VSe2 (P-6m2), sheet, 1 layer by optB88-vdW → largest spin moment on one atom 1.048 μB
Ti₅Ru₄Zn (P4/mmm, no. 123), (101) facet, 9.0 Å film by PET-OMat-S (machine-learned potential) → surface energy 2.61 J/m2
ZrIn2, (001) film, about 14 Å thick, with Sn for the outermost In by HISS → calculated band gap 0.00 eV
H2MnAsO5 (C2/c), neutral As-on-Mn antisite, 36-atom cell by HSE06 (remark: not the ground state) → calculated widest gap near the Fermi level 2.377 eV, calculated gap between filled and empty levels 2.377 eV, net spin moment of the cell 12 μB, largest spin moment on one atom 3.473 μB